First-principles data

r²SCAN0 gives Pt₄AsP₆N [P1] (remark: doubtful: it includes the strain energy of another functional's geometry) an energy of mixing ΔE_mix (reference states: Pt₂P₃N and Pt₂AsP₃, both in space group P21) of 45.70 meV per atom.